r2SCAN+D3 run on CuNCl in C2/m finished: density = 3.41 g/cm³, energy above competing phases = -6 meV/atom
r²SCAN run on EuBeF4 in I41/amd finished: density = 4.75 g/cm³, energy above competing phases = 22 meV/atom, cohesive energy = 5.40 eV/atom
r2SCAN+D4 run on LiYSe2 in I41/amd finished: density = 4.56 g/cm³, energy above competing phases = 16 meV/atom
r²SCAN run on Al3GaN4 in P3m1 finished: density = 4.03 g/cm³, energy above competing phases = 5 meV/atom, cohesive energy = 5.48 eV/atom
r²SCAN run on CsCl-type CuZr, NM calculation finished: density = 7.46 g/cm³, cohesive energy = 4.88 eV/atom, states at Fermi level = 1.52 per eV per atom [lab value: CuZr (amorphous): density 7.404 g/cm³]
GGA-PBE run on Er3LaCO4 in Cmc21 finished: density = 8.81 g/cm³, energy above competing phases = 33 meV/atom
r²SCAN run on Ir2LaGe2 in P4/nmm finished: density = 11.87 g/cm³, energy above competing phases = -62 meV/atom, cohesive energy = 6.06 eV/atom, states at Fermi level = 0.52 per eV per atom
r2SCAN+rVV10 run on Au2RbBr6Cl in Cc finished: density = 5.36 g/cm³, energy above competing phases = 31 meV/atom, cohesive energy = 2.47 eV/atom